{"compound": "Mn2Ga3(210) surface", "space_group": "P4/m", "method": "r2SCAN", "vacuum work function [eV]": 4.5}
{"compound": "HfTi4N4(310) surface", "space_group": "I4/m", "method": "r2SCAN+rVV10", "vacuum work function [eV]": 3.1}
{"compound": "La3Mg2(001) surface", "space_group": "I4/mmm", "method": "r2SCAN+rVV10", "vacuum work function [eV]": 2.6}
{"compound": "Nb8Re(110) surface", "space_group": "I4/mmm", "method": "r2SCAN", "vacuum work function [eV]": 4.6}
{"compound": "Pb6Se5", "space_group": "C2/m", "system": "(11-2) surface", "method": "r2SCAN+rVV10", "vacuum work function [eV]": 3.7}
{"compound": "Nd3Ru2Ga3", "space_group": "Cmcm", "system": "(010) surface", "method": "r2SCAN", "vacuum work function [eV]": 2.6}
{"compound": "ScZr2Si2(310) surface", "space_group": "P4/mbm", "method": "r2SCAN+rVV10", "vacuum work function [eV]": 3.8}
{"compound": "tetragonal Mo5Si3(100) surface", "space_group": "I4/mcm", "method": "PBEsol", "vacuum work function [eV]": 4.2}
{"compound": "Sc2C(0001) surface", "space_group": "P-3m1", "method": "r2SCAN+rVV10", "vacuum work function [eV]": 4.2}
{"compound": "gamma-ZrH(201) surface", "method": "r2SCAN", "vacuum work function [eV]": 3.5}
{"compound": "Zr4BN2(31-1) surface", "space_group": "C2/m", "method": "r2SCAN", "vacuum work function [eV]": 3.5}
{"compound": "Ta3Pd7Au2(118) surface", "space_group": "I4/mmm", "method": "r2SCAN", "vacuum work function [eV]": 4.7}
{"compound": "Mn3Ir", "space_group": "P63/mmc", "system": "(20-21) surface", "method": "r2SCAN", "vacuum work function [eV]": 4.4}
{"compound": "SrHf3N4(0001) surface", "space_group": "R-3m", "method": "r2SCAN", "vacuum work function [eV]": 3.2}
{"compound": "TaGe2(102) surface", "space_group": "Pnma", "method": "r2SCAN", "vacuum work function [eV]": 4.5}
{"compound": "ZrAu(110) surface", "space_group": "P4/mmm", "method": "r2SCAN", "vacuum work function [eV]": 3.8}
{"compound": "Mg2ZrCu(001) surface", "space_group": "P4/nmm", "method": "r2SCAN", "vacuum work function [eV]": 3.9}
{"compound": "TiMo2C2", "space_group": "C2/c", "system": "(131) surface", "method": "r2SCAN+rVV10", "vacuum work function [eV]": 4.2}
{"compound": "Ti2NbAl", "space_group": "Cmcm", "system": "(110) surface", "method": "r2SCAN", "vacuum work function [eV]": 4.0}
{"compound": "Zr2CuSi2(001) surface", "space_group": "C2/m", "method": "r2SCAN+rVV10", "vacuum work function [eV]": 4.8}
{"compound": "HfNi2Si3(114) surface", "space_group": "I4/mmm", "system": "no spin", "method": "r2SCAN", "vacuum work function [eV]": 4.5}
{"compound": "Fe3Co4Ge2(01-12) surface", "space_group": "P-3m1", "method": "r2SCAN", "vacuum work function [eV]": 4.3}
{"compound": "V2Rh5Ge(041) surface", "space_group": "Pbam", "method": "r2SCAN", "vacuum work function [eV]": 4.8}
{"compound": "ThBi(321) surface", "space_group": "Pm-3m", "method": "r2SCAN", "vacuum work function [eV]": 3.6}